Simulation summary

Compound & Symmetry & System & Functional & Remark & Result \\
\hline
cubic BAs & F-43m & neutral B vacancy, 54-atom cell, B-rich & DFT (PBEsol) & doubtful: it includes the strain energy of another functional's geometry & formation energy 2.10 eV \\
ordered ZrTe1.5Se0.5 & - & atomically thin sheet & HSE06 hybrid DFT & - & calculated band gap 0.00 eV \\
ordered In0.5Ga0.5N & P-4m2, #115 & Hg-on-Ga substitution (Hg_{Ga}), 1 out of 8 & DFT (PBEsol) & - & calculated gap between filled and empty levels 0.000 eV \\
HfZr2TiSi8 & Cm & neutral Si vacancy (site 2 of 6), 24-atom cell & DFT (PBE) & - & mean outward shift of the defect site's first shell of neighbours -0.062 Å; largest shift of a host atom 0.298 Å \\